Ge(110), with one H on each top Ge atom, etch step (*Ge)(*GeH)GeCl2 + Cl(g) → (*GeH)GeCl3 + *Ge• (Cl• breaking the Ge-Ge back bond; once the site has reacted with 1 HCl), 1.36 nm² cell | r2SCAN+rVV10 (remark: without the halogen atom's spin-orbit coupling) | reaction ZPE change, ΔZPE_rxn (product minus separated reactants) 0.03 eV
reaction of neutral HF with SiF₃-C₂H₅ in water that breaks the Si-C bond (cluster model of an as-made or post-plasma low-k film), microsolvated by 3 extra waters, 1 mol/L etchant, associative route | ωB97M-V/SMD//B3LYP-D4 (remark: this method missed its lab check) | overall free-energy barrier ΔG‡ (25 °C, largest climb from the reactants or any earlier minimum) 136.5 kJ/mol | log10 of the Eyring rate constant per bond (s⁻¹) at 25 °C and 1 M etchant -11.1 | decimal logarithm of the second-order Eyring rate coefficient per bond in dm³ mol⁻¹ s⁻¹ at 25 °C and infinite dilution -11.1
amorphous solid Ta₃₀Si₄₅C₂₅, melt-quench model | r2SCAN on PBEsol geometries (remark: some light atoms bonded to each other; not fully relaxed; a learned potential made the glass) | approximate Ta contribution to the projected density of states at the Fermi level 73 % | approximate Si contribution to the projected density of states at the Fermi level 17 % | approximate C contribution to the projected density of states at the Fermi level 10 %
monoclinic hafnia in P2₁/c, Ca replacing Hf paired with Ta replacing Hf, charge -2, spin 1/2, about C1 symmetry, nucleus: Ca with 7 O at 2.21 to 2.42 Å, part of the defect, 3.28 Å from the atom with the most spin | DD-PBE0 on HSE06 geometries (remark: the isotropic part lacks core polarization) | isotropic ⁴³Ca hyperfine coupling a -0.36 MHz | anisotropic ⁴³Ca hyperfine constant b (A∥ = a + 2b) -0.14 MHz
silicon, substitutional S impurity paired with a substitutional Se impurity, charge +1, spin 1/2, about C3v symmetry, nucleus: Se with 3 Si at 2.41 Å, part of the defect, 4.19 Å from the atom with the most spin | r2SCAN on HSE06 geometries (remark: probably depends on the cell's size; sensitive to the k-mesh) | net unpaired spin inside the atomic Voronoi polyhedron 0.016 electrons
α-cristobalite SiO₂(101) surface with 4.9 single silanol groups per nm², band of the symmetric C-H stretch of CH2 bonded to C and O (3 modes per cell) at the reacting site after the step O-H* + Hf(OEt)4 → O-Hf(OEt)3* + EtOH, 1.6 nm² supercell | DFT-PBEsol (remark: such values missed their lab check in r2SCAN+rVV10; the product may have lower forms) | harmonic band position averaged over modes with intensities as weights 2913 cm^-1
clean aluminum (111) surface, ordered monolayer of the carboxylic acid C12H24O3 (R-COOH → RCOO* + ½ H2, R = 11-hydroxyundecyl), grafting density 4.84 molecules/nm², 1 per simulation cell | r2SCAN+rVV10 on rev-vdW-DF2 geometries (remark: not checked against measurements) | WF of the uncoated surface 4.21 eV
zirconium in P6₃/mmc, substitutional Na impurity | DFT-r2SCAN (remark: not checked against measurements) | dissolution energy of Na, referenced to bulk Na 1.68 eV